r²SCAN predicts that elpasolite Cs2NaLuF6 has a lowest optical phonon frequency at Γ (imaginary shown as negative) of 73.16 cm⁻¹, a mean clamped-ion dielectric constant of 2.247, a n_∞ (orientational average) of 1.499 and a refractive index difference n_e − n_o of 0.000.

PBEsol predicts that Ti4NiCu [P4/mmm, #123] has a lowest optical phonon frequency at Γ (imaginary shown as negative) of 113.0 cm⁻¹, a phonon-limited basal-plane resistivity at room temperature of 23.00 micro-ohm cm, a ρ_c (phonon-limited, 300 K) of 43.39 micro-ohm cm, an electron-phonon mass enhancement parameter λ of 0.352 and an electronic MFP λ_e (T = 300 K) of 6.604 nm.

rVV10 predicts that S [Cmcm, #63] (remark: doubtful: it relaxed to a cell whose proportions differ from the given one's by over 8%) has a lowest optical phonon frequency at Γ (imaginary shown as negative) of 64.03 cm⁻¹.

PET-OMAD-S (machine-learned potential) predicts that Ru5Pt3 [P-6m2] has a lowest optical phonon frequency at Γ (imaginary shown as negative) of 23.86 cm⁻¹.

PBEsol predicts that Pd6CuAu2Zn3 [Cmmm, #65] (at p = 10 GPa) has a lowest optical phonon frequency at Γ (imaginary shown as negative) of 84.76 cm⁻¹.

PBEsol gives K4SeSO6 [P3m1, #156] a lowest optical phonon frequency at Γ (imaginary shown as negative) of -72.38 cm⁻¹, a mean clamped-ion dielectric constant of 2.594, a n_∞ (orientational average) of 1.611 and a refractive index difference n_e − n_o of -0.046.

PBEsol predicts that ScWN3 [Ama2, #40] (at the lattice parameters of YWN3) has a lowest optical phonon frequency at Γ (imaginary shown as negative) of -112.1 cm⁻¹.

LDA predicts that ScZn2 [P6/mmm, #191] (-2% (0001) biaxial strain) has a lowest optical phonon frequency at Γ (imaginary shown as negative) of 126.1 cm⁻¹.